DFT results

Compound & Symmetry & Case & Theory & Remark & Result \\
\hline
ZrRhGe & Pnma & interstitial O & r2SCAN & - & binding energy of a single interstitial O atom 2.12 eV; ΔV on adding one O atom 6.9 Å^3; change in total magnetic moment of the cell on adding one O atom 0.00 μ_B \\
lanthanum gadolinium gallium oxide La$_2$GdGaO$_6$ & Cmc2$_1$, no. 36 & point defect O$_{\mathrm{i}}$ & r2SCAN & - & binding energy of a single interstitial O atom -0.71 eV; ΔV on adding one O atom 7.4 Å^3; change in total magnetic moment of the cell on adding one O atom 0.00 μ_B \\
KNaLaNbO5 & P4/nmm & interstitial O & r2SCAN & - & binding energy of a single interstitial O atom -0.53 eV; ΔV on adding one O atom 10.0 Å^3; change in total magnetic moment of the cell on adding one O atom 0.00 μ_B \\
Rb5GdO4 & Pmmn & interstitial O & r2SCAN & - & binding energy of a single interstitial O atom 0.68 eV; ΔV on adding one O atom 4.0 Å^3; change in total magnetic moment of the cell on adding one O atom 0.00 μ_B \\
Na$_9$Li$_{19}$Si$_7$O$_{28}$ & P1, no. 1 & point defect O$_{\mathrm{i}}$ & r2SCAN & - & binding energy of a single interstitial O atom 0.29 eV; ΔV on adding one O atom 8.0 Å^3; change in total magnetic moment of the cell on adding one O atom 0.00 μ_B \\
barium lanthanum copper oxide BaLa$_2$Cu$_2$O$_6$ & I4/mmm, no. 139 & point defect O$_{\mathrm{i}}$ & r2SCAN & - & binding energy of a single interstitial O atom 1.39 eV; ΔV on adding one O atom 3.6 Å^3; change in total magnetic moment of the cell on adding one O atom 0.00 μ_B; magnitude of the relaxation volume of a single O interstitial 3.6 Å^3 \\
Cs10Cd2O7 & P-1 & interstitial O & r2SCAN & - & binding energy of a single interstitial O atom 1.14 eV; ΔV on adding one O atom 11.2 Å^3; change in total magnetic moment of the cell on adding one O atom 0.00 μ_B \\
K2Zn3O4 & C2/c & interstitial O & r2SCAN & - & binding energy of a single interstitial O atom -0.32 eV; ΔV on adding one O atom 11.8 Å^3; change in total magnetic moment of the cell on adding one O atom 0.00 μ_B \\
NaLi$_3$SiO$_4$ & P1, no. 1 & point defect O$_{\mathrm{i}}$ & r2SCAN & - & binding energy of a single interstitial O atom -0.13 eV; ΔV on adding one O atom 10.5 Å^3; change in total magnetic moment of the cell on adding one O atom 0.00 μ_B \\
Cs$_2$Li$_2$SiO$_4$ & P-1, no. 2 & point defect O$_{\mathrm{i}}$ & r2SCAN & - & binding energy of a single interstitial O atom -0.13 eV; ΔV on adding one O atom 6.4 Å^3; change in total magnetic moment of the cell on adding one O atom 0.00 μ_B \\
K$_2$VO$_2$(PO$_4$) & P2$_1$2$_1$2, no. 18 & point defect O$_{\mathrm{i}}$ & r2SCAN & - & binding energy of a single interstitial O atom -0.79 eV; ΔV on adding one O atom 36.9 Å^3; change in total magnetic moment of the cell on adding one O atom 0.00 μ_B \\
Ba2 Cu3 Nd1 O6 & P4/mmm & O self-interstitial (O$_{\mathrm{i}}$) & r2SCAN & 4f moments left out & binding energy of a single interstitial O atom 1.16 eV; ΔV on adding one O atom 0.3 Å^3; change in total magnetic moment of the cell on adding one O atom 0.00 μ_B; magnitude of the relaxation volume of a single O interstitial 0.3 Å^3 \\
Ba2GdAlO5 & P21/m & interstitial O & r2SCAN & - & binding energy of a single interstitial O atom -0.35 eV; ΔV on adding one O atom 6.7 Å^3; change in total magnetic moment of the cell on adding one O atom 0.00 μ_B \\
delafossite LaCuO$_2$ & R-3m, no. 166 & point defect O$_{\mathrm{i}}$ & r2SCAN & - & binding energy of a single interstitial O atom 0.86 eV; ΔV on adding one O atom 1.2 Å^3; change in total magnetic moment of the cell on adding one O atom 2 μ_B; magnitude of the relaxation volume of a single O interstitial 1.2 Å^3 \\
BaZnO2 & P3121 & interstitial O & r2SCAN & - & binding energy of a single interstitial O atom -0.19 eV; ΔV on adding one O atom 11.3 Å^3; change in total magnetic moment of the cell on adding one O atom 0.00 μ_B \\
cesium gadolinium oxide CsGdO$_2$ & P6$_3$/mmc, no. 194 & point defect O$_{\mathrm{i}}$ & r2SCAN & - & binding energy of a single interstitial O atom -0.33 eV; ΔV on adding one O atom 11.1 Å^3; change in total magnetic moment of the cell on adding one O atom 0.00 μ_B \\
strontium yttrium protactinium oxide Sr$_2$YPaO$_6$ & P2$_1$/c, no. 14 & point defect O$_{\mathrm{i}}$ & r2SCAN & - & binding energy of a single interstitial O atom -0.39 eV; ΔV on adding one O atom 6.7 Å^3; change in total magnetic moment of the cell on adding one O atom 0.00 μ_B \\
KLi$_3$SiO$_4$ & I4$_1$/a, no. 88 & point defect O$_{\mathrm{i}}$ & r2SCAN & - & binding energy of a single interstitial O atom -1.01 eV; ΔV on adding one O atom 12.8 Å^3; change in total magnetic moment of the cell on adding one O atom 0.00 μ_B \\
Cs3SbO4 & P21/m & interstitial O & r2SCAN & - & binding energy of a single interstitial O atom -0.73 eV; ΔV on adding one O atom 5.2 Å^3; change in total magnetic moment of the cell on adding one O atom 0.00 μ_B \\
Li3VO4 & Pnma & interstitial O & r2SCAN & - & binding energy of a single interstitial O atom -1.14 eV; ΔV on adding one O atom 9.0 Å^3; change in total magnetic moment of the cell on adding one O atom 0.00 μ_B \\
Ruddlesden-Popper Ba$_2$ZrO$_4$ & I4/mmm, no. 139 & point defect O$_{\mathrm{i}}$ & r2SCAN & - & binding energy of a single interstitial O atom -0.36 eV; ΔV on adding one O atom 9.3 Å^3; change in total magnetic moment of the cell on adding one O atom 0.00 μ_B \\
lithium gadolinium oxide LiGdO$_2$ & Pnma, no. 62 & point defect O$_{\mathrm{i}}$ & r2SCAN & - & binding energy of a single interstitial O atom -0.59 eV; ΔV on adding one O atom 5.5 Å^3; change in total magnetic moment of the cell on adding one O atom 0.00 μ_B \\
A15 Nb3Si & Pm-3n & interstitial O & r2SCAN & - & binding energy of a single interstitial O atom 2.48 eV; ΔV on adding one O atom 12.4 Å^3; change in total magnetic moment of the cell on adding one O atom 0.00 μ_B \\